Calculated properties

Q: What does PBE+D4 give for orthorhombic Na2ZnSi2O6 [Fdd2] (uniaxial strain ε = +1.5% along [010])?
A: The theoretical E_g is 3.83 eV.

Q: What does DFT (PBE) give for orthorhombic NiZnSn8 [C222]?
A: The volume per atom is 24.9 Å^3/atom.

Q: What does rev-vdW-DF2 give for Mn2SeTe [P-6m2] (-0.8% biaxial strain in the (0001) plane) (remark: doubtful)?
A: The DOS within ~0.2 eV of E_F is 0.136 states/eV per atom.

Task: estimate the SevenNet-0 (machine-learned potential) result for MgZnO2 [Cm].
Answer: E_f -2.07 eV per atom

Task: estimate the mBJ result for tetragonal ordered W0.5Mo0.5O3 [P4cc] ((001) in-plane biaxial strain of -2.25%).
Answer: reciprocal of the direction-averaged inverse hole effective mass 1.195 m_0

Q: What does HSE06 hybrid DFT give for AlGaN2 [P3m1]?
A: The theoretical minimum direct band gap is 4.407 eV.

Task: estimate the LAK result for monoclinic Ga4Ge3 [C2/m].
Answer: DOS within ~0.2 eV of E_F 0.366 states/eV per atom

Q: What does rSCAN give for orthorhombic KSrVO4 [Pnma] ((100) in-plane biaxial strain of -1.5%) (remark: doubtful)?
A: The electron effective mass is 7.35 m_0.